Calculated properties

* Mg$_2$ZnCd$_3$Se$_4$Te$_2$ in Cm: hybrid DFT (HSE06) energy of formation -0.86 eV per atom
* K$_2$PtTe$_2$ in Cmc2$_1$: SevenNet-0 (machine-learned potential) energy of formation -0.83 eV per atom